MgVO₂ (space group I4₁/amd)
functional: hybrid DFT (HSE06)
theoretical largest spacing between adjacent energy levels near the Fermi level: 2.793 eV
theoretical gap between the highest occupied and lowest unoccupied levels: 2.793 eV
maximum local spin moment: 2.578 μ_B

ordered In₀.₅Al₀.₅N (space group R3m), neutral In antisite on the Al site (In_Al) (site 2 of 2), 32 atoms/cell
functional: M05
theoretical largest spacing between adjacent energy levels near the Fermi level: 2.541 eV
theoretical gap between the highest occupied and lowest unoccupied levels: 2.541 eV
measured: In0.5Al0.5N (alloy, wurtzite, P63mc): optical gap = 2.56 eV (film, sputtered on sapphire, degenerate n-type 10^20-10^21 cm-3, Burstein-Moss shifted)

Al3GaP2Sb2 (space group Pm)
functional: DFT (r2SCAN)
average distance from Ga to its 4 nearest neighbors: 2.497 angstrom
average distance from Al to its 4 nearest neighbors: 2.535 angstrom

NbVC (space group C2/m)
functional: DFT (PBEsol)
lowest zone-center optical phonon frequency (negative if imaginary): 169.2 cm-1

TaWV₂S₈ (space group P6̄m2), P atom occupying a S lattice site (P_S) (site 4 of 4), 1 of 24 replaced
functional: r²SCAN+D3(BJ)
remark: doubtful: it includes the strain energy of another functional's geometry
substitution energy E_sub: 1.93 eV

BiGaSe₃(010) surface (space group P2₁/m), slab thickness = 11.7 Å
functional: DFT (r2SCAN)
specific surface energy: 0.23 J m-2

BiRhBr₆ (space group C2), atomically thin sheet, thickness 1 layer
functional: HSE06+D3
theoretical band-gap energy: 2.85 eV

Hf₂CuGa₂(100) surface (space group P4/mbm), slab thickness = 6.3 Å
functional: DFT (PBEsol)
electron work function: 3.88 eV

Ta₄FeRh, (101)-oriented film, thickness of about 8 Å, with substitution of the outermost Fe by Mn
functional: hybrid DFT (HSE06)
theoretical band-gap energy: 0.00 eV

MnS2, As substituting for S in a sheet, 1 in 24
functional: DFT (r2SCAN)
remark: doubtful
electron work function: 5.99 eV

Mg3Zn8Ga (space group Cm), neutral Mg vacancy (next to 1 Ga, 3 Mg and 12 Zn), 36-atom cell
functional: hybrid DFT (HSE06)
mean density of states in a window of roughly ±0.4 eV centred on E_F: 0.261 states/eV per atom

LaRhBN(001) surface (space group P4/nmm), slab thickness = 22.4 Å
functional: MS0
mean density of states in a window of roughly ±0.2 eV centred on E_F: 0.219 states/eV per atom